First-principles data

[r²SCAN] Pb3 S1 Se2 (P3̄m1, No. 164), biaxial ε_∥ = -1.5%, (0001) plane: ΔE vs. the undeformed cell = 3.274 meV/atom, average of the two in-plane principal stresses (tension taken as positive) = -1.208 GPa
[bond-order (force field)] ZnTe (P63mc), +1% biaxial strain in the (0001) plane: ΔE vs. the undeformed cell = 1.639 meV/atom, average of the two in-plane principal stresses (tension taken as positive) = 0.937 GPa
[PBEsol] ordered Ba₀.₅Ca₀.₅Pb₂ (Pnma, No. 62), biaxial ε_∥ = +3%, (010) plane (remark: doubtful): ΔE vs. the undeformed cell = 11.33 meV/atom
[r²SCAN] BaF₂ (barium fluoride) (P4/nmm, No. 129), -1.5% strain along [110], no Poisson relaxation: ΔE vs. the undeformed cell = 0.973 meV/atom, longitudinal stress in uniaxial tension (+) or compression (−) = -1.180 GPa
[r2SCAN+D3(BJ)] TiS3 (P21/m), +3% shear strain between [010] and [001]: ΔE vs. the undeformed cell = 1.195 meV/atom, τ_shear = 0.682 GPa
[PET-OMAD-S (machine-learned potential)] MoP₂ (molybdenum diphosphide) (Cmc2₁, No. 36), under uniaxial strain of -0.75% in the [100] direction: ΔE vs. the undeformed cell = 0.502 meV/atom, longitudinal stress in uniaxial tension (+) or compression (−) = -1.480 GPa
[r²SCAN] CdBr₂ (cadmium bromide), 2D slab, uniaxial strain ε_yy = -1%, y in-plane and ⊥ shortest lattice vector: ΔE vs. the undeformed cell = 0.518 meV/atom, 2D uniaxial stress σ (positive in tension) = -0.270 N/m
[r²SCAN] Al2 Ru1 (I4/mmm, No. 139), biaxial ε_∥ = +1.5%, (100) plane: ΔE vs. the undeformed cell = 6.505 meV/atom, average of the two in-plane principal stresses (tension taken as positive) = 5.074 GPa
[MACE-MPA-0 (machine-learned potential)] Mo2 O8 Pb1 Sr1 (I4̄, No. 82), under uniaxial strain of +1.6% in the [001] direction: ΔE vs. the undeformed cell = 0.794 meV/atom, longitudinal stress in uniaxial tension (+) or compression (−) = 1.044 GPa
[PBEsol] B1 yttrium nitride, +1.6% biaxial strain in (110), no Poisson relaxation: ΔE vs. the undeformed cell = 9.399 meV/atom, average of the two in-plane principal stresses (tension taken as positive) = 6.395 GPa
[MACE-MPA-0 (machine-learned potential)] Au8 Bi1 In2 (P1̄, No. 2), +1.6% biaxial strain in (100), no Poisson relaxation (remark: doubtful): ΔE vs. the undeformed cell = 5.763 meV/atom, average of the two in-plane principal stresses (tension taken as positive) = 2.632 GPa
[PET-OMAD-S+D3(BJ) (machine-learned potential)] In2Al5GaTe4S4 (Cm), +2.4% biaxial strain in the (100) plane: ΔE vs. the undeformed cell = 5.704 meV/atom, average of the two in-plane principal stresses (tension taken as positive) = 1.418 GPa
[MEAM (force field)] Co1 Fe5 Ni2 (I4/mmm, No. 139), biaxial ε_∥ = -1%, (001) plane: ΔE vs. the undeformed cell = 1.530 meV/atom, average of the two in-plane principal stresses (tension taken as positive) = -2.217 GPa
[PBEsol] β-cesium lead bromide, -3% strain along [100], no Poisson relaxation: ΔE vs. the undeformed cell = 3.070 meV/atom, longitudinal stress in uniaxial tension (+) or compression (−) = -0.818 GPa
[MS-PBEl] wurtzite InSb (P63mc), -2.4% uniaxial strain along [0001]: ΔE vs. the undeformed cell = 3.796 meV/atom, longitudinal stress in uniaxial tension (+) or compression (−) = -1.434 GPa
[EAM (force field)] Co5 Zr1 (F4̄3m, No. 216), -3.6% strain along [111], no Poisson relaxation: ΔE vs. the undeformed cell = 15.70 meV/atom, longitudinal stress in uniaxial tension (+) or compression (−) = -11.63 GPa
[MACE-MPA-0 (machine-learned potential)] Co2 Fe5 Ni5 (C2/m, No. 12), +3.38% shear deformation between [010] and [001]: ΔE vs. the undeformed cell = 4.863 meV/atom, τ_shear = 4.037 GPa
[SevenNet-0 (machine-learned potential)] GeO₂ (germanium dioxide) (C2/m, No. 12), under uniaxial strain of +0.5% in the [001] direction: ΔE vs. the undeformed cell = 0.040 meV/atom, longitudinal stress in uniaxial tension (+) or compression (−) = 0.118 GPa
[PET-OMat-S (machine-learned potential)] Y2SnC (P63/mmc), -1.2% uniaxial strain along [11-20]: ΔE vs. the undeformed cell = 1.415 meV/atom, longitudinal stress in uniaxial tension (+) or compression (−) = -1.637 GPa
[GFN1-xTB (tight binding)] Ga3AlAs3Sb (R3m), -1.2% biaxial strain in the (0001) plane: ΔE vs. the undeformed cell = 2.687 meV/atom, average of the two in-plane principal stresses (tension taken as positive) = -1.468 GPa
[PET-OMAD-S (machine-learned potential)] Cu2 O2 Sr1 (I4₁/amd, No. 141), biaxial ε_∥ = +1.5%, (110) plane: ΔE vs. the undeformed cell = 2.412 meV/atom, average of the two in-plane principal stresses (tension taken as positive) = 1.872 GPa
[SevenNet-0+D3(BJ) (machine-learned potential)] CaC₂ (calcium carbide) (I4/mmm, No. 139), biaxial ε_∥ = +3%, (001) plane: ΔE vs. the undeformed cell = 10.70 meV/atom, average of the two in-plane principal stresses (tension taken as positive) = 3.431 GPa
[PBEsol] ordered Mg₀.₂₅Cd₀.₂₅Zn₀.₅O (R3m, No. 160), +2% strain along [0001], no Poisson relaxation: ΔE vs. the undeformed cell = 2.894 meV/atom, longitudinal stress in uniaxial tension (+) or compression (−) = 4.363 GPa
[r²SCAN] CuGaO2 (Pna21), -2.4% biaxial strain in the (010) plane: ΔE vs. the undeformed cell = 5.497 meV/atom, average of the two in-plane principal stresses (tension taken as positive) = -3.065 GPa